Calculated properties

hexagonal lanthanum bromide by PBEsol => cell parameter a 7.920 Å, unit-cell edge length c 4.450 Å, density 5.202 g/cc, mean nearest-neighbour (NN) spacing 3.063 Å, La–neighbour distance averaged over the 9 closest atoms 3.087 Å; vs experiment: a = 7.971, c = 4.522 Å, density = 5.057 g/cm³ (298 K)
tin disulfide (SnS₂) (space group Fd3̄m) by PET-MAD-S 1.6 (machine-learned potential) => formation energy per atom -0.52 eV atom⁻¹; vs experiment: SnS2 (P-3m1): formation enthalpy = -154 kJ/mol (298 K)
Hf₄Ti₂Al₃C₃ (space group C2/c), Ge dopant on a C site (site 2 of 2), 1 of 6 replaced by r²SCAN => cell parameter a 9.797 Å, b-axis lattice constant 5.659 Å, unit-cell edge length c 14.47 Å, average nearest-neighbor distance at the 6-coordinate dopant site 2.464 Å, relative change in volume per atom 4.410 %
W₅Mo₇ (space group P2/m) by r2SCAN+SOC => density of states N(E) averaged over approximately EF ± 0.4 eV 0.520 states/eV per atom